DFT results

CaAgSbTe3 (P21/m), Te vacancy, site 2e at 0.74 0.25 0.99; HSE06 (remark: further charges may be stable); charge-state transition level (2+/0) referenced to the VBM: 0.47 eV; charge-state transition level (2+/0) under the CBM: 0.74 eV
beta-BaHf(PO4)2, F_O, crystallographic site 2d, x/a = 1/3, y/b = 2/3, z/c = 0.06; r2SCAN with HSE06 band edges (remark: The perfect crystal gains by a distortion that a defect or a carrier set off in another calculation, so it is probably unstable at 0 K, and these numbers are for the undistorted form); charge-state transition level (+/-) referenced to the VBM: 4.48 eV; charge-state transition level (+/-) under the CBM: 1.78 eV
monoclinic ZrO2 (P2_1/c, monoclinic), Ti_Zr-Sc_Zr associate; r2SCAN; charge-state transition level (-/2-) referenced to the VBM: 3.60 eV
yavapaiite-type BaGe(PO4)2 (C2/m, monoclinic), V_Ge; HSE06; charge-state transition level (2-/3-) referenced to the VBM: 2.87 eV; charge-state transition level (2-/3-) under the CBM: 3.67 eV; charge-state transition level (3-/4-) referenced to the VBM: 3.26 eV; charge-state transition level (3-/4-) under the CBM: 3.28 eV